DFT results

crystal & space group & system & theory & remark & result \\
\hline
CuTiO$_{3}$ & Cc, no. 9 & - & r2SCAN+U & - & energy of the lowest non-altermagnetic order relative to the lowest altermagnetic order -4.2 meV per magnetic atom \\
V6Fe3B & Cmcm & - & r²SCAN & - & calculated density 6.69 g/cm^3; decomposition energy (negative if stable) 28 meV/atom; cohesive energy 5.07 eV/atom; electronic DOS g(E$_{F}$) 0.51 per eV per atom \\
Al4CON2 & Pmn21 & - & r²SCAN & - & calculated density 3.16 g/cm^3; decomposition energy (negative if stable) 47 meV/atom; cohesive energy 5.82 eV/atom \\
Sc3HfIrPt3BiSb3 & R3m & (11-23) surface & GGA-PBEsol & may be polar & surface energy σ 1.58 J/m^2 \\